r²SCAN+rVV10 with HSE06 band edges predicts that cubic potassium nickel trifluoride (100) grown on cubic barium stannate (100) has a valence offset (film less substrate) of -1.44 eV and a conduction offset (film less substrate) of 2.22 eV.
r²SCAN gives lanthanum disilicide on a gallium phosphide (001) substrate an interface energy of 0.153 J/m².
r²SCAN+rVV10 with HSE06 band edges predicts that P-6m2 GaSe(0001) on Cmcm BaPdS2(110) has a valence offset (film less substrate) of -0.951 eV and a conduction offset (film less substrate) of -0.373 eV.
r²SCAN+rVV10 predicts that P-1 HfZrO4(001) [baddeleyite (001)] on P42/mmc PtS(101) has a work of separation of 1.28 J/m², a shortest distance across of 2.11 Å and an interface dipole of 0.167 eV.
r²SCAN predicts that BiGaO12Pb3Ti2Zr (P42mc, no. 105) has a formation energy of -2.33 eV/atom.
r²SCAN+rVV10 gives R-3m PdCoO2(01-12) on Pm-3m ZrRh3(110), fit 2 a work of separation of 2.74 J/m², a shortest distance across of 2.01 Å and a contact potential of 1.30 eV.
r²SCAN+rVV10 gives the ruthenium(0001)/ML platinum ditelluride junction a unrelaxed work of separation of 1.90 J/m², a spacing of 2.44 Å, a work function of the contact of 5.24 eV and a change of vacuum level on adding the sheet of -0.510 eV.
r²SCAN+rVV10 gives NaCl-type erbium arsenide (100) deposited on cubic barium zirconate (100) a shortest distance across of 2.41 Å and an interface dipole of 1.26 eV.